Simulation summary

Q: What does HSE give for ruthenium replacing hafnium in o-hafnium oxide (Pca2$_{1}$, no. 29)?
A: The zero phonon line (electron capture at charge 0) is 3.51 eV, the relaxation energy (electron capture at charge 0) is 1.01 eV, the mean phonon energy (electron capture at charge 0) is 72 meV, the lower bound on the Huang Rhys factor (electron capture at charge 0) is 14.0, the classical barrier to nonradiative capture (electron capture at charge 0) is 1.56 eV and the emission peak if radiative (electron capture at charge 0) is 2.51 eV.

Task: estimate the r2SCAN with HSE06 band edges result for a fluorine vacancy in Rb$_{2}$MoO$_{2}$F$_{4}$ (Ama2, no. 40) (site 8c at 0.07 0.38 0.74).
Answer: unpaired electrons (charge +1) 0.00 and unpaired electrons (charge 0) 1

Q: What does r2SCAN+rVV10 give for a self-trapped hole in SrCa2Se3 (P-3m1) (remark: no self-trapped carrier was found)?
A: The trapping energy is 0.00 eV.

Q: What does HSE give for a (102) slab of BaV$_{3}$O$_{8}$ (P$\bar{1}$, no. 2) (outermost layer half a layer of O, subsurface O, from the bulk band edges)?
A: The ionization energy is 7.41 eV.